At the G0W0@r2SCAN level, NbTi7Mg31CuN32 [P1, no. 1] shows an electron energy at the onset of rapid impact ionization from G0W0 of 6.4 eV, a G0W0 quasiparticle lifetime of electrons 15 eV above the conduction band minimum of 0.67 fs and a calculated E_g (G0W0, as used in the ionization rates) of 1.39 eV.